a Cu2WS4/GaS heterobilayer was studied in r2SCAN+rVV10, where its Eb equals 12.12 meV Å⁻², its vdW gap width equals 3.313 Å and its dipole-induced potential step at the interface equals 0.067 eV. Within r2SCAN+rVV10 with HSE06 band edges, Fd-3m TiW(100) [bcc (100)] on Cmc21 Mg2PN3(100) (remark: this method failed a lab check: a barrier's change between two metals on one substrate) is found to have a Schottky barrier height for electrons of 2.25 eV and a Schottky barrier height for holes of 2.90 eV. Within r2SCAN with HSE06 band edges, the TaRu/H-terminated diamond (111) interface (remark: this method failed its lab check) is found to have a Schottky barrier height for electrons of 4.05 eV and a Schottky barrier height for holes of 1.24 eV. crystalline Nb3MoC4 on top of a-HfO2, with 4.5 O/nm² at the interface was studied in r2SCAN with HSE06 band edges (remark: a learned potential made the glass; doubtful), where its Schottky barrier height for holes equals 3.765 eV. the TmOI (001) [P4/nmm]/Ba2BiSbO6 (01-12) [R-3] interface was studied in r2SCAN+rVV10, where its minimum distance across the interface d_min equals 3.28 Å. Within hybrid DFT (HSE06), AlGaAs2 (112) [P-4m2] [zincblende (110)] grown on InGaAs2 (112) [P-4m2] [zincblende (110)], coincidence cell 2 (remark: not checked against measurements) is found to have a VBM of the film relative to the substrate of -0.40 eV and a CBM of the film relative to the substrate of 0.77 eV. P42/mnm MgF2(100) on I4/mmm SrO2(001) was studied in r2SCAN+rVV10 with HSE06 band edges, where its VBM of the film relative to the substrate equals -5.40 eV and its CBM of the film relative to the substrate equals -0.48 eV. Within r2SCAN+rVV10, the LaAlO3 (100) [Pm-3m]/SrO2 (001) [I4/mmm] interface is found to have a work of separation (WoS) of 0.99 J m⁻², a minimum distance across the interface d_min of 1.79 Å and an interfacial dipole shift of 0.45 eV. Within r2SCAN+rVV10, the VB2 (10-12) [P6/mmm]/ScTaO4 (11-1) [P2/c] interface is found to have a minimum distance across the interface d_min of 1.49 Å and an interfacial dipole shift of -0.39 eV. Within r2SCAN+rVV10 with HSE06 band edges, an Au (111)/BaF2 (111) stack is found to have a Schottky barrier height for electrons of 4.50 eV. Within r2SCAN+rVV10, I-4 Cu2ZnSnSe4(100) on F-43m ZnSe(100) is found to have a work of separation (WoS) of 1.74 J m⁻², a minimum distance across the interface d_min of 2.36 Å and an interfacial dipole shift of -1.26 eV. the Pt2Ge (10-11) [P-62m]/Sb2Se3 (100) [Pnma] interface was studied in r2SCAN+rVV10, where its minimum distance across the interface d_min equals 2.43 Å and its interfacial dipole shift equals 0.37 eV. Within r2SCAN+rVV10 with HSE06 band edges, CaO2 (001) [I4/mmm] grown on Sr3GeO (010) [Pnma] is found to have a VBM of the film relative to the substrate of -3.05 eV and a CBM of the film relative to the substrate of 1.40 eV. the BeTe (100) [F-43m]/MgF2 (100) [P42/mnm] interface was studied in r2SCAN+rVV10, where its work of separation (WoS) equals 0.45 J m⁻², its minimum distance across the interface d_min equals 1.56 Å and its interfacial dipole shift equals 0.95 eV. Sc_Ga or Sc_In at the In0.25Ga0.75As/GaAs(001) interface (incorporated dose: 1.56x10^14 at/cm2) was studied in DFT (r2SCAN), where its energy at the Ga site in bulk GaAs relative to the main interface site equals 0.28 eV, its energy at the Ga site in the seventh atomic layer of GaAs relative to the main interface site equals 0.28 eV, its relative energy (substituting for Ga in atomic layer 3 of GaAs, vs. main interface site) equals 0.24 eV, its relative energy when substituting for Ga in the first GaAs atomic layer (main interface site = 0) equals 0.20 eV, its energy for In-site substitution in the second In0.25Ga0.75As atomic layer with respect to the main interfacial site equals 0.30 eV and its energy for Ga-site substitution in the second In0.25Ga0.75As atomic layer with respect to the main interfacial site equals 0.00 eV. a Mo0.75W0.25S2/MoTe2 heterobilayer was studied in HSE06 with r2SCAN's spin-orbit shift, where its theoretical bandgap of the bottom layer equals 1.367 eV and its theoretical bandgap of the top layer equals 2.064 eV.